DFT results

r²SCAN+SOC gives the Sr-Au-Zn-Sn compound SrAu₂ZnSn in I4̄m2 a DOS near E_F (about ±0.2 eV) of 0.474 states/eV per atom.
r²SCAN predicts that Ti₃MoSi₂ (titanium molybdenum silicide) in P3̄m1 has a DOS near E_F (about ±0.2 eV) of 0.657 states/eV per atom, a free-carrier plasma energy averaged over all directions of 3.444 eV, an unscreened plasma energy in the basal plane of 3.069 eV, an unscreened plasma frequency along c of 4.093 eV, an orientationally averaged ρλ figure of merit of 13.87 10⁻¹⁶ Ω m² and a (ρλ)_ab of 16.13 10⁻¹⁶ Ω m².
r²SCAN-L predicts that NiCoO₂ (nickel cobalt oxide) in R3̄m has a DOS near E_F (about ±0.2 eV) of 0.277 states/eV per atom and an average Fermi velocity of 3.158 10⁵ m/s.
r²SCAN gives ditantalum silicide in P3̄m1 a DOS near E_F (about ±0.2 eV) of 0.361 states/eV per atom and an average Fermi velocity of 5.109 10⁵ m/s.
LDA gives the Nb-Ni-Al compound NbNi₂Al in P6₃/mmc a DOS near E_F (about ±0.2 eV) of 0.608 states/eV per atom.
LDA (VWN) gives the Ba-Au-Ga compound BaAu₂Ga₂ in I4/mmm (+2.25% strain applied along the [001] axis) a DOS near E_F (about ±0.2 eV) of 0.574 states/eV per atom.
HSE predicts that ScCuNiSn in F-43m has a DOS near E_F (about ±0.2 eV) of 0.264 states/eV per atom, an average Fermi velocity of 5.926 10⁵ m/s, an isotropic shear modulus μ (Hill approximation) of 51.99 GPa, a Young's modulus (Voigt–Reuss–Hill average) of 136.6 GPa, an elastic stiffness constant C11 of 158.8 GPa and an elastic stiffness constant C12 of 103.5 GPa.
HSE gives Pb₂HgSnTe₄ (lead mercury tin telluride) in P4mm a DOS near E_F (about ±0.2 eV) of 0.211 states/eV per atom.
r²SCAN gives ZrTiZn2Cu2In2 in P-4m2 a DOS near E_F (about ±0.2 eV) of 0.460 states/eV per atom.
r²SCAN predicts that the Sc-Pd-Cu compound Sc₂PdCu in P4/mmm has a DOS near E_F (about ±0.2 eV) of 0.700 states/eV per atom, an average Fermi velocity of 5.279 10⁵ m/s, a free-carrier plasma energy averaged over all directions of 5.929 eV, an unscreened plasma energy in the basal plane of 6.043 eV, an unscreened plasma frequency along c of 5.695 eV and an orientationally averaged ρλ figure of merit of 8.358 10⁻¹⁶ Ω m².
rSCAN gives the Hf-Li-In compound Hf₂LiIn in P4/mmm a DOS near E_F (about ±0.2 eV) of 0.434 states/eV per atom and an average Fermi velocity of 3.552 10⁵ m/s.
optPBE-vdW gives Ti₂VMoN₂ (titanium vanadium molybdenum nitride) in Imm2 (-2% strain applied along the [001] axis) a DOS near E_F (about ±0.2 eV) of 0.780 states/eV per atom, a strain energy E_s of 2.767 meV per atom and a stress along the uniaxial loading direction (positive for tension) of -3.495 GPa.
GGA-PBEsol gives La₂NBi in P4/nmm a DOS near E_F (about ±0.2 eV) of 0.142 states/eV per atom.
LDA (VWN) gives TiPdNiGa in F-43m (on the lattice of TiPdNiAl) a DOS near E_F (about ±0.2 eV) of 0.844 states/eV per atom, an average Fermi velocity of 2.809 10⁵ m/s and a largest on-site spin moment of 0.000 μB.
rVV10 predicts that Re3S3Se2Te in P3m1 has a DOS near E_F (about ±0.2 eV) of 0.911 states/eV per atom, a spin polarization near the Fermi level of 15.08 % and a largest on-site spin moment of 0.465 μB.
LDA predicts that the Sc-Au compound ScAu₄ in I4/m (+2.4% strain applied along the [110] axis) has a DOS near E_F (about ±0.2 eV) of 0.287 states/eV per atom.
r²SCAN predicts that the Ti-Pb compound Ti₂Pb in Cmcm has a DOS near E_F (about ±0.2 eV) of 1.149 states/eV per atom.
HSE gives TaCr₂N (tantalum chromium nitride) in Cmmm a DOS near E_F (about ±0.2 eV) of 0.488 states/eV per atom and an average Fermi velocity of 4.557 10⁵ m/s.
rev-vdW-DF2 gives Hf₂TiVN (hafnium titanium vanadium nitride) in P4/mmm a DOS near E_F (about ±0.2 eV) of 0.874 states/eV per atom.
r²SCAN gives AgAuSn in F-43m a DOS near E_F (about ±0.2 eV) of 0.361 states/eV per atom, an average Fermi velocity of 11.45 10⁵ m/s, a free-carrier plasma energy averaged over all directions of 7.516 eV and an orientationally averaged ρλ figure of merit of 10.13 10⁻¹⁶ Ω m².
WC predicts that the Zr-Pt-In compound ZrPtIn in P6̄2m has a DOS near E_F (about ±0.2 eV) of 0.310 states/eV per atom.
BLYP predicts that the Fe-Co-Mn compound Fe₂Co₃Mn in P4mm has a DOS near E_F (about ±0.2 eV) of 1.491 states/eV per atom, a spin polarization near the Fermi level of -16.80 % and a largest on-site spin moment of 2.536 μB.
HSE gives NbPtSi (niobium platinum silicide) in P6₃mc (using the HfPtSi cell parameters) a DOS near E_F (about ±0.2 eV) of 0.793 states/eV per atom.
optB88-vdW gives Y₄AsBiSb₂ in Cmmm a DOS near E_F (about ±0.2 eV) of 0.147 states/eV per atom.